Simulation summary

[HSE06 hybrid DFT] Cr2AgS4(001) surface [C2/m, #12], d_slab = 5.3 Å (remark: doubtful): max. atomic spin moment m_s = 0.814 μ_B
[HSE06 hybrid DFT] KTmS2 [R-3m, #166]: max. atomic spin moment m_s = 1.989 μ_B
[r2SCAN+rVV10] Na3CrO4 [I-42m], (100) surface, 7.5 Å film: max. atomic spin moment m_s = 1.561 μ_B
[GAM] Na2HSI [P21/m, #11], substitutional P on the S site (P_S), 1 of 8 replaced (remark: doubtful: differences from other cells or methods may come from unequal k-meshes, smearings or other settings): max. atomic spin moment m_s = 0.370 μ_B